Simulation summary

compound	symmetry	case	theory	remark	result
clean Si(001)-2×1, with its top layer of Ge	-	reaction SiH2Cl2(g) → SiH2Cl* + Cl* (dissociative adsorption; the two halves go to facing atoms of two dimer rows) at whichever two nearby dimer atoms give the lowest path (bare Ge and bare Ge), 2.36 nm² cell	r2SCAN+rVV10	not checked against measurements	adsorption energy before reaction (negative if bound) -0.47 eV; reaction energy (from the separated reactants to the product) -1.15 eV; reaction energy (from the separated reactants to the product, at the best site found) -1.57 eV
amorphous SiO2 surface with an OH density of 4.1 nm⁻²	-	reaction O-H* + ZrCl4 → O-ZrCl3* + HCl at a full inhibitor layer of (dimethylamino)trimethylsilane (bound by SiMe3(NMe2) + H* → SiC3H9* + C2H7N; 2.8 per nm²), 1.45 nm² surface unit cell	r2SCAN+rVV10	one patch of a glass that a learned potential made; the slab has a lower form	reacting H-Cl distance at the transition state 1.40 Å; reacting Zr-O distance at the transition state 2.06 Å; reacting O-H distance at the transition state 1.47 Å; reacting Zr-Cl distance at the transition state 2.77 Å
reaction Al(CH3CH(CH3)O)(N(CH3)2)* → Al(CH3CH(CH3)O)* + N(CH3)2* on Al-terminated γ-TiAl(110)	-	-	RPBE//rev-vdW-DF2	-	activation barrier from the adsorbed reactant 0.84 eV
Cu2O(100) with 5.6 bridging OH per 100 Å² (model for the native oxide on copper)	-	reaction [C2H5O]* + Hf(NMe2)4 → NMe2* + [C2H5O]Hf(NMe2)3 (Hf(NMe2)4 = tetrakis(dimethylamido)hafnium) at a full inhibitor layer of ethanol (bound by EtOH + OH* → C2H5O* + H2O; 5.6 per nm²), less one molecule per cell,, 1.43 nm² surface unit cell, gas-phase pressure of 10 Pa	transition-state theory on r2SCAN+rVV10	not checked against measurements; from a constrained structure, not a true saddle; in the adsorbed product the ligand only bridges to the surface; other bonds change too; with estimated vibrations	log10 of the net rate per site in s⁻¹, ignoring competing reactions (150 °C) -25.8; log10 of the net rate per site in s⁻¹, ignoring competing reactions (250 °C) -22.1; log10 of the net rate per site in s⁻¹, ignoring competing reactions (350 °C) -19.6
clean Pt(111) surface	-	reaction [C2H3O2]* + MoCl5 → Cl* + [C2H3O2]MoCl4* at a full inhibitor layer of acetic acid (bound by AcOH → C2H3O2* + ½ H2; 7.2 per nm²), less one molecule per cell,, 1.67 nm² surface unit cell	r2SCAN+rVV10	not checked against measurements; the adsorbed precursor is ionized, so this holds only at about one per cell	activation barrier (from the adsorbed state) 1.16 eV
orthorhombic palladium monosilicide	-	r2SCAN cell and atomic positions, with c > a > b	HSE06 + Boltzmann transport with a constant mean free path	the same calculation in r2SCAN missed its lab check	apparent carrier density from the size of the mean Hall coefficient at 295 K 5.91 ×10²² cm⁻³; Hall mobility at 295 K per nm of mean free path 0.771 cm²/(V s)
gaseous MoO2	-	-	PBE0-D3(BJ)	-	dipole moment 4.49 D; HOMO energy -6.67 eV; theoretical HOMO-LUMO gap 3.11 eV; zero-point energy 13.7 kJ/mol; standard entropy at 298 K 276 J/(mol K)
bcc Ta Σ11[1-10](332) symmetric tilt GB	-	-	DFT (r2SCAN)	not checked against measurements	work of separation 4.55 J/m²
HF + Zn(OH)(OGa(OH)2(H2O))(H2O)2 = Ga(OH)3(H2O) + ZnF(OH)(H2O)2 (aqueous, left to right)	-	undissociated solutes at 1 mol L⁻¹ in pure water, no explicit solvent molecules	ωB97M-V/C-PCM//B3LYP-D4	checked against only a few measurements	Gibbs energy of reaction at 25 °C 30.3 kJ/mol
free-standing (-111) slab of monoclinic (P21/c) Hf0.5Zr0.5O2 with 5 cation layers	-	alternating planes of hafnium and zirconium, uptake of 1 HF per 44 Å² cell on each face	one-shot HSE06 on r2SCAN+rVV10 orbitals and geometries	not checked against measurements	surface energy (mean of both faces, relative to the crystal and free HF at 0 K) 0.44 J/m2; energy relative to the bulk monoclinic (P21/c) phase and free HF at 0 K 119.8 meV per cation; energy change from the bare film (per HF taken up, negative if favorable) -1.772 eV
α-alumina	#167	F_{O} defect, charge 0, spin 1/2, about C2 symmetry, nucleus: Al with 6 O at 1.86 to 1.99 Å, 3.51 Å from the atom with the most spin, mean of 2 alike	PBEsol on HSE06 geometries	this charge is never the stable one; the isotropic part lacks core polarization	isotropic ²⁷Al hyperfine coupling a 29.5 MHz; axial ²⁷Al hyperfine coupling b (A∥ = a + 2b) 0.53 MHz
reaction Mo(C6H6)2* → Mo(cyclo[CCHCHCHCHCH])(C6H6)* + H* on Mo(110) precovered with 1.1 C6H6 per nm²	-	1.75 nm² surface supercell	harmonic transition-state theory on RPBE//rev-vdW-DF2	may be too fast, as any rise to the separated fragments isn't counted; the reactant is unbound in this method, so this means little	log10 of the forward rate constant in s⁻¹ (200 °C) 5.6; log10 of the forward rate constant in s⁻¹ (300 °C) 6.9; log10 of the forward rate constant in s⁻¹ (400 °C) 7.8